Calculated properties

Task: estimate the DFT-r2SCAN result for Ru2Sb3P [Pm] (at 600 K).
Answer: lattice thermal conductivity 7.1 W/(m K), isotopically pure lattice thermal conductivity 7.2 W/(m K), lattice thermal conductivity in 100 nm grains 5.0 W/(m K), lattice thermal diffusivity 3.5 mm²/s, isochoric heat capacity 2.05 MJ/(m³ K) and heat capacity weighted anharmonic linewidth percent of frequency 1.3

Task: estimate the r2SCAN+rVV10 result for niobium trisulphide-HP (at 600 K).
Answer: median speed (heat carriers along the best direction) 2.5 km/s and median lifetime (heat carriers along the best direction) 4.7 ps

Task: estimate the DFT-HSE06 result for Eu2Si5N8 [Pmn21, No. 31].
Answer: electronic permittivity 4.58, refractive index 2.14, birefringence 0.027, reflectance below the gap 0.132 and electronic polarisability 23.5 Å³ per formula unit

Q: What does r2SCAN+U and HSE06 give for MgMo2O5 [Cmcm, No. 63]?
A: The highest polar longitudinal frequency is 837 cm-1.

Task: estimate the r2SCAN+rVV10 result for cinnabar-type mercuric selenide.
Answer: rms displacement along one axis at 0 K (Hg) 0.044 Å and rms displacement along one axis at 0 K (Se) 0.046 Å

Task: estimate the r2SCAN + SOC result for electrons in La3YO6 [Ia-3, No. 206].
Answer: Seebeck coefficient at 900 K (doping 1e+18 per cm³) -586 μV/K, Seebeck coefficient at 900 K (doping 1e+19 per cm³) -389 μV/K, Seebeck coefficient at 900 K (doping 1e+20 per cm³) -201 μV/K and Seebeck coefficient at 900 K (doping 1e+21 per cm³) -54 μV/K

Task: estimate the r2SCAN+rVV10 result for Sc3AsTe3 [P21/m, No. 11] (at 300 K).
Answer: lattice thermal conductivity within one 100 nm grain (a) 1.9 W/(m K), lattice thermal conductivity within one 100 nm grain (b) 4.3 W/(m K) and lattice thermal conductivity within one 100 nm grain (c) 1.9 W/(m K)

Q: What does r2SCAN + SOC give for CoSbP [P21/c] (remark: The undoped crystal's own electrons and holes change the coefficient by 10 μV/K or more up to 10¹⁸ per cm³ at 300 K, up to 10¹⁹ at 600 K and up to 10²⁰ at 900 K, and the second set's often at heavier doping and lower temperature too. Those values hang on the gap, and on giving electrons and holes the same relaxation time. r2SCAN usually makes a gap too narrow. HSE06 gives these bands a gap of 0.28 eV)?
A: The undoped Seebeck coefficient (third, 300 K) is -111 μV/K, the undoped Seebeck coefficient (third, 600 K) is -163 μV/K and the undoped Seebeck coefficient (third, 900 K) is -167 μV/K.

Task: estimate the DFT-r2SCAN result for BaNiC2 [Amm2] (at 300 K).
Answer: lattice thermal conductivity 12 W/(m K), isotopically pure lattice thermal conductivity 12 W/(m K), lattice thermal conductivity in 100 nm grains 6.9 W/(m K), lattice thermal diffusivity 5.6 mm²/s, isochoric heat capacity 2.06 MJ/(m³ K) and heat capacity weighted anharmonic linewidth percent of frequency 1.4

Task: estimate the HSE06 + SOC result for AsP3 [Cm].
Answer: undoped conductivity over relaxation time (third, 300 K) 8.2e-05 ×10¹⁸ per Ω m s, undoped conductivity over relaxation time (third, 600 K) 0.051 ×10¹⁸ per Ω m s and undoped conductivity over relaxation time (third, 900 K) 0.55 ×10¹⁸ per Ω m s

Q: What does r2SCAN+rVV10 give for WMo3Te4S4 [P-6m2, No. 187] (at 300 K)?
A: The median speed (heat carriers along the worst direction) is 1.5 km/s and the median lifetime (heat carriers along the worst direction) is 100 ps.

Task: estimate the r2SCAN + SOC result for holes in ErHCl [R-3m] (remark: The undoped crystal's own electrons and holes change the coefficient by 10 μV/K or more up to 10²⁰ per cm³ at 300 K, up to 10²⁰ at 600 K and up to 10²¹ at 900 K, and the second set's often at heavier doping and lower temperature too. Those values, of which some even have their sign reversed, hang on the overlap, and on giving electrons and holes the same relaxation time. r2SCAN can close a real gap. In the DFT code and without spin-orbit coupling, HSE06 gives these bands no gap).
Answer: highest power factor over relaxation time (300 K) 0.26 ×10¹⁰ W/(m K² s), highest power factor over relaxation time (600 K) 0.66 ×10¹⁰ W/(m K² s) and highest power factor over relaxation time (900 K) 0.63 ×10¹⁰ W/(m K² s)

Task: estimate the HSE06 + SOC result for electrons in BeZnSn2As4 [I-42m].
Answer: highest power factor over relaxation time (300 K) 4.2 ×10¹⁰ W/(m K² s), highest power factor over relaxation time (600 K) 16 ×10¹⁰ W/(m K² s) and highest power factor over relaxation time (900 K) 32 ×10¹⁰ W/(m K² s)

Q: What does DFT-r2SCAN give for Cu2Mg11O13 [C2/m, No. 12] (at 300 K)?
A: The cubic forces at classical thermal displacements percent of harmonic is 13, the four phonon percent of heat carrying phonons scattering is 9 and the tunnelling percent of conductivity is 7.

Q: What does DFT-r2SCAN give for Cu2InBSe4 [I-4, No. 82]?
A: The largest Pockels coefficient is 4.63 pm/V, the largest n3r is 132 pm/V and the largest n3r over the permittivity along the field is 11.2 pm/V.

Task: estimate the DFT-r2SCAN result for Zr3Cu4Si4 [Immm].
Answer: rms displacement along one axis at 298 K (Zr) 0.069 Å, rms displacement along one axis at 298 K (Cu) 0.085 Å and rms displacement along one axis at 298 K (Si) 0.074 Å

Q: What does r2SCAN + SOC give for holes in ZnBeS2 [Pna21, No. 33]?
A: The Seebeck coefficient at 300 K (doping 1e+18 per cm³) is 543 μV/K, the Seebeck coefficient at 300 K (doping 1e+19 per cm³) is 349 μV/K, the Seebeck coefficient at 300 K (doping 1e+20 per cm³) is 174 μV/K and the Seebeck coefficient at 300 K (doping 1e+21 per cm³) is 62 μV/K.

Task: estimate the r2SCAN+rVV10 result for ZrTe5 [Cmcm] (at 300 K).
Answer: lattice thermal conductivity within one 100 nm grain (a) 3.0 W/(m K), lattice thermal conductivity within one 100 nm grain (b) 0.38 W/(m K) and lattice thermal conductivity within one 100 nm grain (c) 1.5 W/(m K)

Q: What does r2SCAN + SOC give for holes in monocalcium gallate [Pna21, No. 33] (remark: The holes are so heavy that they may hop rather than move in bands, which the calculation assumes)?
A: The Seebeck coefficient at 300 K (doping 1e+18 per cm³) is 762 μV/K, the Seebeck coefficient at 300 K (doping 1e+19 per cm³) is 564 μV/K, the Seebeck coefficient at 300 K (doping 1e+20 per cm³) is 366 μV/K and the Seebeck coefficient at 300 K (doping 1e+21 per cm³) is 167 μV/K.

Task: estimate the r2SCAN+rVV10 result for BiGeTe3 [P-31m, No. 162] (at 300 K).
Answer: median free path (heat carriers) 45 nm, median speed (heat carriers) 1.4 km/s and median lifetime (heat carriers) 28 ps

Task: estimate the DFT-r2SCAN result for Mg2TaN3 [C2/c, No. 15].
Answer: energy above hull 0.0 meV/atom, cohesive energy 5.61 eV/atom, density 6.14 g/cm³ and formation energy with spin-orbit coupling -1.320 eV/atom

Q: What does r2SCAN+rVV10 give for NaSn(C2O4)F·H2O [P-1, No. 2]?
A: The rms displacement at 298 K (Na, a) is 0.138 Å, the rms displacement at 298 K (Na, b) is 0.168 Å, the rms displacement at 298 K (Na, c) is 0.135 Å, the rms displacement at 298 K (Sn, a) is 0.135 Å, the rms displacement at 298 K (Sn, b) is 0.143 Å and the rms displacement at 298 K (Sn, c) is 0.140 Å.

Task: estimate the r2SCAN+rVV10 result for SrSn2Te3 [Immm] (remark: has imaginary modes).
Answer: most imaginary phonon frequency -39 cm-1, highest phonon frequency 164 cm-1 and highest longitudinal phonon frequency at gamma 164 cm-1

Task: estimate the r2SCAN + SOC result for holes in ScTaIr2Sb2 [Pmn21] (remark: The undoped crystal's own electrons and holes change the coefficient by 10 μV/K or more up to 10¹⁹ per cm³ at 900 K, and the second set's often at heavier doping and lower temperature too. Those values hang on the gap, and on giving electrons and holes the same relaxation time. HSE06 gives these bands a gap of 1.12 eV).
Answer: highest power factor over relaxation time (300 K) 6.0 ×10¹⁰ W/(m K² s), highest power factor over relaxation time (600 K) 12 ×10¹⁰ W/(m K² s) and highest power factor over relaxation time (900 K) 18 ×10¹⁰ W/(m K² s)